compound; system; theory; result
TiBr₄ + TiCl₄ → TiBr₃Cl + TiBrCl₃ (gas-phase ligand exchange); -; ωB97X-D3(BJ); "transition-state entropy at 298 K and 1 bar (relative to the separated reactants, singlet path, step 2 of 2) -160.1 J/(mol K); zero-point contribution to the transition-state enthalpy (relative to the separated reactants, singlet path, step 2 of 2) 1.4 kJ/mol"
gas-phase ligand exchange Rh(Me-amd)(CO)2 + AlCl3 → RhCl(CO)2 + Al(Me-amd)Cl2; Me-amd: N,N'-dimethylacetamidinate; ωB97X-D3(BJ); "transition-state entropy at 298 K and 1 bar (relative to the separated reactants, singlet path, step 1 of 2) -198.8 J/(mol K); zero-point contribution to the transition-state enthalpy (relative to the separated reactants, singlet path, step 1 of 2) 6.6 kJ/mol"
SnCl₂ + BBr₃ → SnBrCl + BBr₂Cl (gas-phase ligand exchange); -; ωB97X-D3(BJ); "transition-state entropy at 298 K and 1 bar (relative to the separated reactants, singlet path, step 2 of 2) -167.3 J/(mol K); zero-point contribution to the transition-state enthalpy (relative to the separated reactants, singlet path, step 2 of 2) 1.0 kJ/mol"
the gas-phase ligand exchange Rh(C2H4)2(acac) + GeH4 → RhH(C2H4)2 + GeH3OC(CH3)(CHC(CH3)(O)); acac: acetylacetonate; ωB97X-D3(BJ); "transition-state entropy at 298 K and 1 bar (relative to the separated reactants, singlet path, step 2 of 2) -146.0 J/(mol K); zero-point contribution to the transition-state enthalpy (relative to the separated reactants, singlet path, step 2 of 2) 5.5 kJ/mol"
vapor-phase GeH₂ insertion into a bond of AlCl₃ producing Al(GeH₂Cl)Cl₂; -; ωB97X-D3(BJ); "transition-state entropy at 298 K and 1 bar (relative to the separated reactants, singlet path, step 2 of 2) -155.9 J/(mol K); zero-point contribution to the transition-state enthalpy (relative to the separated reactants, singlet path, step 2 of 2) 13.4 kJ/mol"